DFT results

r²SCAN+rVV10 shifted to the HSE06 gap predicts that Ag2 Au1 Fr1 S2 [#12] has an E_onset (direct absorption, α = 1/μm) of 3.15 eV, a calculated absorption onset energy minus bandgap of 0.58 eV, an E_onset (direct absorption, α = 10/μm) of 3.33 eV, an optical absorption coefficient for vertical transitions at a wavelength of 589 nm of 0.00 per μm and an ideal solar conversion efficiency of a 0.5 micron thick PV cell without phonon-assisted absorption of 2.6 %.

r²SCAN+rVV10 shifted to the HSE06 gap gives C6H8Cl4N4Pd [#14] an E_onset (direct absorption, α = 1/μm) of 3.31 eV, a calculated absorption onset energy minus bandgap of 0.22 eV, an E_onset (direct absorption, α = 10/μm) of 4.61 eV, an optical absorption coefficient for vertical transitions at a wavelength of 589 nm of 0.00 per μm and an ideal solar conversion efficiency of a 0.5 micron thick PV cell without phonon-assisted absorption of 2.0 %.

r²SCAN+U shifted to the HSE06 gap predicts that Co1 Dy1 O3 [#62] (remark: 4f levels left out) has an E_onset (direct absorption, α = 1/μm) of 3.26 eV, a calculated absorption onset energy minus bandgap of 0.11 eV, an E_onset (direct absorption, α = 10/μm) of 3.47 eV, an optical absorption coefficient for vertical transitions at a wavelength of 589 nm of 0.00 per μm and an ideal solar conversion efficiency of a 0.5 micron thick PV cell without phonon-assisted absorption of 2.5 %.

r²SCAN shifted to the HSE06 gap gives Np1 O9 Rb3 U2 [#164] an E_onset (direct absorption, α = 1/μm) of 4.06 eV, a calculated absorption onset energy minus bandgap of 0.95 eV, an E_onset (direct absorption, α = 10/μm) of 5.26 eV, an optical absorption coefficient for vertical transitions at a wavelength of 589 nm of 0.00 per μm and an ideal solar conversion efficiency of a 0.5 micron thick PV cell without phonon-assisted absorption of 0.2 %.

r²SCAN shifted to the HSE06 gap predicts that Bi1 F5 Zn1 [#14] has an E_onset (direct absorption, α = 1/μm) of 6.43 eV, a calculated absorption onset energy minus bandgap of 0.49 eV, an E_onset (direct absorption, α = 10/μm) of 6.79 eV, an optical absorption coefficient for vertical transitions at a wavelength of 589 nm of 0.00 per μm and an ideal solar conversion efficiency of a 0.5 micron thick PV cell without phonon-assisted absorption of 0.0 %.

r²SCAN shifted to the HSE06 gap gives Al1 As1 O5 Pb1 [#15] an E_onset (direct absorption, α = 1/μm) of 4.94 eV, a calculated absorption onset energy minus bandgap of 0.39 eV, an E_onset (direct absorption, α = 10/μm) of 5.13 eV, an optical absorption coefficient for vertical transitions at a wavelength of 589 nm of 0.00 per μm and an ideal solar conversion efficiency of a 0.5 micron thick PV cell without phonon-assisted absorption of 0.0 %.

r²SCAN shifted to the HSE06 gap predicts that Cs2H3AsSeO8 [P-1] has an E_onset (direct absorption, α = 1/μm) of 6.49 eV, a calculated absorption onset energy minus bandgap of 0.40 eV, an E_onset (direct absorption, α = 10/μm) of 7.36 eV, an optical absorption coefficient for vertical transitions at a wavelength of 589 nm of 0.00 per μm and an ideal solar conversion efficiency of a 0.5 micron thick PV cell without phonon-assisted absorption of 0.0 %.

r²SCAN+rVV10 shifted to the HSE06 gap predicts that KAlBr4 [Pnna] has an E_onset (direct absorption, α = 1/μm) of 5.73 eV, a calculated absorption onset energy minus bandgap of 0.31 eV, an E_onset (direct absorption, α = 10/μm) of 6.46 eV, an optical absorption coefficient for vertical transitions at a wavelength of 589 nm of 0.00 per μm and an ideal solar conversion efficiency of a 0.5 micron thick PV cell without phonon-assisted absorption of 0.0 %.

r²SCAN+rVV10 shifted to the HSE06 gap predicts that C9H15NO8 [#4] has an E_onset (direct absorption, α = 1/μm) of 4.33 eV, a calculated absorption onset energy minus bandgap of 0.00 eV, an E_onset (direct absorption, α = 10/μm) of 4.35 eV, an optical absorption coefficient for vertical transitions at a wavelength of 589 nm of 0.00 per μm and an ideal solar conversion efficiency of a 0.5 micron thick PV cell without phonon-assisted absorption of 0.0 %.

r²SCAN+U shifted to the HSE06 gap predicts that Ca1 Fe1 Mg1 Na1 O12 Si4 [#5] has an E_onset (direct absorption, α = 1/μm) of 4.40 eV, a calculated absorption onset energy minus bandgap of 0.12 eV, an E_onset (direct absorption, α = 10/μm) of 4.96 eV, an optical absorption coefficient for vertical transitions at a wavelength of 589 nm of 0.00 per μm and an ideal solar conversion efficiency of a 0.5 micron thick PV cell without phonon-assisted absorption of 0.0 %.

r²SCAN+rVV10 shifted to the HSE06 gap predicts that C6H11N3O6 [#2] has an E_onset (direct absorption, α = 1/μm) of 4.63 eV, a calculated absorption onset energy minus bandgap of 0.13 eV, an E_onset (direct absorption, α = 10/μm) of 5.13 eV, an optical absorption coefficient for vertical transitions at a wavelength of 589 nm of 0.00 per μm and an ideal solar conversion efficiency of a 0.5 micron thick PV cell without phonon-assisted absorption of 0.0 %.

r²SCAN+rVV10 shifted to the HSE06 gap gives Tl2SrCaCl6 [R3] an E_onset (direct absorption, α = 1/μm) of 5.48 eV, a calculated absorption onset energy minus bandgap of 0.08 eV, an E_onset (direct absorption, α = 10/μm) of 5.54 eV, an optical absorption coefficient for vertical transitions at a wavelength of 589 nm of 0.00 per μm and an ideal solar conversion efficiency of a 0.5 micron thick PV cell without phonon-assisted absorption of 0.0 %.

r²SCAN+rVV10 shifted to the HSE06 gap predicts that Cl6 Mg1 Pb2 [#136] has an E_onset (direct absorption, α = 1/μm) of 4.85 eV, a calculated absorption onset energy minus bandgap of 0.32 eV, an E_onset (direct absorption, α = 10/μm) of 4.99 eV, an optical absorption coefficient for vertical transitions at a wavelength of 589 nm of 0.00 per μm and an ideal solar conversion efficiency of a 0.5 micron thick PV cell without phonon-assisted absorption of 0.0 %.

r²SCAN shifted to the HSE06 gap gives K2 O6 S2 Se1 [#14] an E_onset (direct absorption, α = 1/μm) of 4.44 eV, a calculated absorption onset energy minus bandgap of 0.03 eV, an E_onset (direct absorption, α = 10/μm) of 5.79 eV, an optical absorption coefficient for vertical transitions at a wavelength of 589 nm of 0.00 per μm and an ideal solar conversion efficiency of a 0.5 micron thick PV cell without phonon-assisted absorption of 0.0 %.

r²SCAN+rVV10 shifted to the HSE06 gap predicts that Hf1 O3 Sn1 [#148] has an E_onset (direct absorption, α = 1/μm) of 4.11 eV, a calculated absorption onset energy minus bandgap of 1.08 eV, an E_onset (direct absorption, α = 10/μm) of 4.21 eV, an optical absorption coefficient for vertical transitions at a wavelength of 589 nm of 0.00 per μm and an ideal solar conversion efficiency of a 0.5 micron thick PV cell without phonon-assisted absorption of 0.0 %.

r²SCAN+rVV10 shifted to the HSE06 gap predicts that NaLi2ScBr6 [C2] has an E_onset (direct absorption, α = 1/μm) of 4.73 eV, a calculated absorption onset energy minus bandgap of 0.13 eV, an E_onset (direct absorption, α = 10/μm) of 4.82 eV, an optical absorption coefficient for vertical transitions at a wavelength of 589 nm of 0.00 per μm and an ideal solar conversion efficiency of a 0.5 micron thick PV cell without phonon-assisted absorption of 0.0 %.

r²SCAN shifted to the HSE06 gap predicts that BaP2TeO8 [R32] has an E_onset (direct absorption, α = 1/μm) of 4.51 eV, a calculated absorption onset energy minus bandgap of 0.12 eV, an E_onset (direct absorption, α = 10/μm) of 4.51 eV, an optical absorption coefficient for vertical transitions at a wavelength of 589 nm of 0.00 per μm and an ideal solar conversion efficiency of a 0.5 micron thick PV cell without phonon-assisted absorption of 0.0 %.

r²SCAN shifted to the HSE06 gap gives Ag2 F12 Sr5 [#12] an E_onset (direct absorption, α = 1/μm) of 5.51 eV, a calculated absorption onset energy minus bandgap of 0.87 eV, an E_onset (direct absorption, α = 10/μm) of 7.28 eV, an optical absorption coefficient for vertical transitions at a wavelength of 589 nm of 0.00 per μm and an ideal solar conversion efficiency of a 0.5 micron thick PV cell without phonon-assisted absorption of 0.0 %.

r²SCAN+U shifted to the HSE06 gap gives Ba3Fe2O6 [I4/mmm] an E_onset (direct absorption, α = 1/μm) of 3.65 eV, a calculated absorption onset energy minus bandgap of 0.63 eV, an E_onset (direct absorption, α = 10/μm) of 3.96 eV, an optical absorption coefficient for vertical transitions at a wavelength of 589 nm of 0.00 per μm and an ideal solar conversion efficiency of a 0.5 micron thick PV cell without phonon-assisted absorption of 0.7 %.

r²SCAN+rVV10 shifted to the HSE06 gap predicts that Na2Mg(SO4)2·16H2O [#2] has an E_onset (direct absorption, α = 1/μm) of 7.67 eV, a calculated absorption onset energy minus bandgap of 0.45 eV, an E_onset (direct absorption, α = 10/μm) of 9.11 eV, an optical absorption coefficient for vertical transitions at a wavelength of 589 nm of 0.00 per μm and an ideal solar conversion efficiency of a 0.5 micron thick PV cell without phonon-assisted absorption of 0.0 %.

r²SCAN+U shifted to the HSE06 gap predicts that Ra2MnTaO6 [I4/mmm] has an E_onset (direct absorption, α = 1/μm) of 3.05 eV, a calculated absorption onset energy minus bandgap of 0.32 eV, an E_onset (direct absorption, α = 10/μm) of 4.15 eV, an optical absorption coefficient for vertical transitions at a wavelength of 589 nm of 0.00 per μm and an ideal solar conversion efficiency of a 0.5 micron thick PV cell without phonon-assisted absorption of 3.8 %.

r²SCAN shifted to the HSE06 gap predicts that Ag1 As1 O4 [#15] has an E_onset (direct absorption, α = 1/μm) of 2.96 eV, a calculated absorption onset energy minus bandgap of 0.17 eV, an E_onset (direct absorption, α = 10/μm) of 3.22 eV, an optical absorption coefficient for vertical transitions at a wavelength of 589 nm of 0.00 per μm and an ideal solar conversion efficiency of a 0.5 micron thick PV cell without phonon-assisted absorption of 5.4 %.

r²SCAN shifted to the HSE06 gap gives H1 O5 Pr1 S1 [#14] (remark: 4f levels left out) an E_onset (direct absorption, α = 1/μm) of 7.60 eV, a calculated absorption onset energy minus bandgap of 0.27 eV, an E_onset (direct absorption, α = 10/μm) of 7.79 eV, an optical absorption coefficient for vertical transitions at a wavelength of 589 nm of 0.00 per μm and an ideal solar conversion efficiency of a 0.5 micron thick PV cell without phonon-assisted absorption of 0.0 %.

r²SCAN shifted to the HSE06 gap predicts that Ba2 Ga2 O5 [#74] has an E_onset (direct absorption, α = 1/μm) of 3.04 eV, a calculated absorption onset energy minus bandgap of 0.26 eV, an E_onset (direct absorption, α = 10/μm) of 4.39 eV, an optical absorption coefficient for vertical transitions at a wavelength of 589 nm of 0.00 per μm and an ideal solar conversion efficiency of a 0.5 micron thick PV cell without phonon-assisted absorption of 3.9 %.